Simulation summary

| Crystal | Symmetry | System | Theory | Remark | Orientationally averaged effective hole mass (harmonic average) [m₀] |
|---|---|---|---|---|---|
| ordered Hf0.5Zr0.5SiO4 | Pm | at the lattice parameters of HfZrTi2O8 | r2SCAN | doubtful | 4.690 |